Calculated properties

crystal  space group  case  functional  remark  result
bare GaAs(110)  -  C atom (in CH3; bonded to 3 H, and to Ga of the surface) of reacted InMe3 (split into C2H6In (on As) and CH3 (on Ga)), coverage 0.74 per nm²  PBEsol ΔSCF on r2SCAN+rVV10 geometries  not checked against measurements; other products may be lower  core-level C 1s binding-energy shift (relative to C bonded to 3 H and In in gaseous InMe3) -1.38 eV
wurtzite gallium nitride  -  Mg dopant on a Ga site, charge 0, spin 1/2, about C1 symmetry, nucleus: Mg with 4 N at 2.03 to 2.05 Å, part of the defect, 2.05 Å from the atom with the most spin  HSE  may not be the lowest state of this charge; the cell is far too small for this state; the isotropic part lacks core polarization  principal ²⁵Mg hyperfine value (smallest in size) 1.90 MHz; principal ²⁵Mg hyperfine value (middle in size) 2.44 MHz; principal ²⁵Mg hyperfine value (largest in size) 2.46 MHz
SiH4 adsorbed on a free monolayer of WS2  -  coverage 0.72 per nm², intact  RPBE-D3//r2SCAN+rVV10  not checked against measurements  adsorption energy (negative if bound) -0.22 eV
P-doped silica glass (PSG, atomic P/Si = 1/8, Si32P4O74 supercell)  -  reaction Si-O + H2 → Si-H + H-O of one molecule with one Si-O bond, single reaction site picked for a low TS: breaking bond 1.63 Å, first shell of attacked Si 4 O, first shell of leaving O 2 Si, angle at leaving atom 132°  PBE0-D3(BJ) on r2SCAN+rVV10 geometries  the glass is a bond-switching model  computed gap of the cell at Γ (before the molecule comes) 7.85 eV; computed gap of the cell at Γ (with the molecule beside it, before it reacts) 7.91 eV; computed gap of the cell at Γ (at the transition state) 7.95 eV; computed gap of the cell at Γ (in the product) 7.92 eV
InGaZnO4 with an amorphous structure  -  O atom (neighbours Zn at 1.93 Å (which has 4 O), In at 2.07 Å (5 O), In at 2.11 Å (4 O); 3.02 Å from the defect) at an O vacancy (charge +1; the missing O was bonded to 2 In and 2 Zn; nearest metals In at 2.1 Å, Zn at 2.4 Å, In at 2.4 Å, Zn at 2.8 Å and Zn at 3.8 Å)  HSE06 on r2SCAN geometries  not checked against measurements; a learned potential made the glass; it may ionize in a larger cell; this form is never the stable one in HSE06  isotropic ¹⁷O hyperfine coupling -81.6 MHz; principal ¹⁷O hyperfine value (smallest in size) -72.3 MHz; principal ¹⁷O hyperfine value (middle in size) -72.7 MHz; principal ¹⁷O hyperfine value (largest in size) -99.7 MHz
β-silicon nitride  -  defect pair of a C dopant on a Si site and a Hf dopant on a Si site, defect charge -2, C1 point symmetry  RPBE at r2SCAN's lattice  -  bond length C-N (the shortest at the defect) 1.314 Å
the reaction Rh(cyclo[CH2CH2CHCHCH2CHCHCH])(Cp)* → Rh(Cp)* + cyclo[CH2CH2CHCHCH2CHCHCH]* on Rh(111)  -  -  harmonic transition-state theory on rev-vdW-DF2  this method missed its lab check on barriers; a bond is so stretched that an adsorbate may be little more than its pieces; close to its periodic image, so may depend on the cell's size; DFT didn't follow the whole path; the saddle is mainly another motion than the bond's breaking  log10 of the forward rate constant in s⁻¹ (200 °C) 2.2; log10 of the forward rate constant in s⁻¹ (300 °C) 3.9; log10 of the forward rate constant in s⁻¹ (400 °C) 5.1
surface reaction cyclo[C(CH2CH3)CH2CH2CH2CH](ads) → cyclo[C(CH2CH3)CH2CH2CHCH](ads) + H(ads) on Ni(111)  -  -  RPBE//rev-vdW-DF2  not checked against measurements  reaction energy (each species adsorbed separately) -0.17 eV
bare W(110) surface  -  reaction Br* + H* → HBr (ligand's removal by adsorbed hydrogen; following HBr → Br* + H*), 1.13 nm² supercell  r2SCAN+rVV10  not checked against measurements; no saddle was found  activation barrier 3.29 eV
gaseous Al(SiCl3)Cl2  -  name: dichloro(trichlorosilyl)aluminium  PBE0-D3(BJ)//ωB97X-D3(BJ)  not checked against measurements  vertical ionization energy 10.20 eV; adiabatic ionization energy (the cation is rearranged) 9.14 eV; vertical electron affinity 0.95 eV; adiabatic electron affinity 1.93 eV; anion vertical detachment energy 2.96 eV
bare Cu(111) surface  -  reaction Ru(tmm)(CO)3 → Ru(tmm)(CO)2* + CO* (Ru(tmm)(CO)3 = tricarbonyl(trimethylenemethane)ruthenium) at a full inhibitor layer of pivalic acid (bound by tBuCOOH → C5H9O2* + ½ H2; 3.4 per nm²), surface cell area 1.48 nm²  optB88-vdW//r2SCAN+rVV10  not checked against measurements; an unconfirmed saddle; the inhibitors move aside, over an unknown barrier  transition-state energy (relative to the separated reactants) 2.29 eV; activation barrier (from the adsorbed state) 2.90 eV; shift of the transition-state energy by the inhibitor (inhibited less uninhibited surface, each at its best site) 2.33 eV
Si substituting for Al in a stack of amorphous Al2O3 sandwiched between Mo(110) electrodes, with 6.2 nm⁻² of excess O  -  z = 2.9 Å from the electrode's outer plane, interface 1, 5 O coordination, 8.9×10¹³ cm⁻²  GGA-PBEsol  one site in one model; includes another atom's leaving its site; includes a wider rearrangement of the stack; only its sign was checked against measurements  shift of the electron barrier (positive if the effective work function rises) -0.25 eV
4H-SiC  P63mc  Mn on C's site, 4H polytype, quasi-cubic (k) C site, charge +2, 3 unpaired electrons, Mn relaxed off the site, like an interstitial beside a vacancy, no free-carrier scattering, 1e20 defects/cm³, averaged over directions  HSE06 (partly with r2SCAN force constants) + T-matrix and Boltzmann transport  the same calculation in r2SCAN missed its lab check on dopants that give free carriers; the defect's scattering is probably a little low; leaves out scattering by the defect's spin or reorientation; from a small supercell, whose images affect the defect strongly  reduction of the lattice thermal conductivity at 300 K 68 %; added thermal resistivity at 300 K 4.5 m K/kW
gas-phase reaction WF4(OH)2 → WF4(OH) + OH  -  -  a collision-limit estimate on ωB97M-V//PBE0-D3(BJ)  not checked against measurements  log10 of an upper bound on the high-pressure rate constant in s⁻¹ (200 °C) -21.5; log10 of an upper bound on the high-pressure rate constant in s⁻¹ (300 °C) -14.6; log10 of an upper bound on the high-pressure rate constant in s⁻¹ (400 °C) -9.8
vacuum-separated HfO2 (101) slab containing 5 cation planes and constructed from the tetragonal structure (space group P42/nmc)  -  hkl in the 3.6 × 3.6 × 5.2 Å cell setting, O → 2 F substitution at a coverage of 1 per 45 Å² on each surface  r2SCAN on r2SCAN+rVV10 geometries  not checked against measurements  energy of the crystal that it was cut from relative to the bulk monoclinic (P21/c) phase 147.5 meV per cation
an extra Cu atom in organosilicate glass (SiCOH) with CH2 as a quarter of its bridges  -  charge +1, mean over cells  r²SCAN  not checked against measurements; the glass is a bond-switching model  barrier to migrate 10 Å from its lowest site 0.77 eV